First-principles data

crystal; space group; case; functional; result
NaYSi4; I-4m2; (110) surface; DFT-r2SCAN; work function 3.81 eV
ScMg5Pd6; P2/m; -; DFT-r2SCAN; "G-modulus 25 GPa; Young's modulus E 70 GPa"